First-principles data

* a-HfO2 surface at a coverage of 6.7 OH/nm², band of the bend of OH bonded to two Hf (the 2nd highest in wavenumber of 7 such; one mode per cell) at the reacting site after the step O-HfCl3* + H2O → O-HfCl2(OH)* + HCl (earlier: HfCl4 binds at O-H and loses Cl as HCl), cell covering 1.2 square nanometres: rev-vdW-DF2 (remark: such values missed their lab check in r2SCAN+rVV10; one small patch, and a learned potential made the glass; the product may have lower forms) harmonic wavenumber 908 cm-1
* rock-salt MgO, gallium-gallium pair (GaMg–GaMg), charge +1, spin 1/2, about C2v symmetry, nucleus: O with 1 Ga at 2.07 Å and 5 Mg at 2.09 to 2.13 Å, 2.07 Å from the atom with the most spin, mean of 2 alike: HSE06 hybrid DFT (remark: this charge is never the stable one) isotropic ¹⁷O hyperfine coupling a -114 MHz, axial ¹⁷O hyperfine coupling b (A∥ = a + 2b) -9.73 MHz, quadrupole coupling eQVzz/h of ¹⁷O -1.68 MHz, field-gradient asymmetry η 0.10, net spin on the atom (in its Voronoi cell) 0.067 electrons, net s spin on the atom (in its PAW sphere) 0.012 electrons
* Mo [Im-3m], iodine interstitial migration, I2 atmosphere at 1 bar, treated as a dilute solid solution with no compound precipitation: r²SCAN + harmonic transition-state theory (remark: not checked against measurements; the small cell strains the interstitial, raising its energy; the small cell strains the saddle, raising its energy) log10 of the permeability in atoms/(m s) (100 °C) -140.0, log10 of the permeability in atoms/(m s) (400 °C) -70.2, log10 of the permeability in atoms/(m s) (800 °C) -37.8
* WH(CH3)5 + H2 → WH2(CH3)4 + CH4 TS (protolysis, gas phase), singlet reaction channel: ωB97X-D3(BJ) W-C distance (breaking bond) 2.34 Å, W-C Mayer bond order (breaking bond) 0.75, H-H distance (breaking bond) 0.93 Å, H-H Mayer bond order (breaking bond) 0.43, W-H distance (forming bond) 1.83 Å, W-H Mayer bond order (forming bond) 0.49
* α-cristobalite SiO2(101) with single silanols (one OH per surface Si) at 4.9 per nm², reaction O-Ni(C5H5)* + HCOOH → O-Ni(O2CH)* + CpH (co-reactant's ligand exchange; following O-H* + NiCp2 → O-Ni(C5H5)* + CpH; the grafted Ni is bonded to one O of the surface), cell cross-section 1.63 nm² parallel to the surface: rev-vdW-DF2//r²SCAN+rVV10 (remark: r2SCAN+rVV10 missed its lab check on barriers; a barrierless path may exist; a higher saddle may lie on the way; a spin crossing wasn't calculated; the path ends above the lowest product, and the step's own rise may be far lower) overall barrier (largest rise from any state to a later one, desorption included) 2.00 eV
* elementary step SiH3CH3* → CH3* + SiH3* on NiSi(111) (Ni/Si termination) precovered with 1.3 N,N'-diisopropylacetamidinate per nm², 1.54 nm² cell, iPr-amd: N,N'-diisopropylacetamidinate: harmonic transition-state theory on r²SCAN+rVV10//rev-vdW-DF2 (remark: the same calculation in rev-vdW-DF2 missed its lab check on clean surfaces' barriers; an adsorbed state may be short-lived; only an estimate, as no saddle converged) log10 of the forward rate constant in s⁻¹ (200 °C) -0.4, log10 of the forward rate constant in s⁻¹ (300 °C) 1.5, log10 of the forward rate constant in s⁻¹ (400 °C) 2.8
* gas-phase ion-pair formation e⁻ + AlCl(NMe2)2 → AlCl(NMe2)⁻ + NMe2⁺ (rearranged) + e⁻: CCSD(T)//ωB97X-D3(BJ) (remark: not checked against measurements) thermochemical threshold energy at 0 K 7.92 eV
* TaN [Fm-3m], free-standing 0.42 nm diameter [110] nanowire, 4 atoms per repeat, as Ta2N2: PBEsol on rescaled r²SCAN geometries (remark: not checked against measurements) excess energy over the bulk crystal (0 K) 1.825 eV/atom, excess energy per nominal surface area (0 K) 2.90 J/m²